First-principles data

| formula | case | theory | remark | segregation energy from a substitutional site in bulk Mo (negative if bound) [eV] |
|---|---|---|---|---|
| Mg solute at the Σ13 (510)/[001] symmetrical tilt grain boundary of bcc Mo | solute replacing Mo at 3.0 Å from the GB plane, coverage of 1 atom per 0.76 nm² | DFT (r2SCAN) | this method missed its lab check | 0.12 |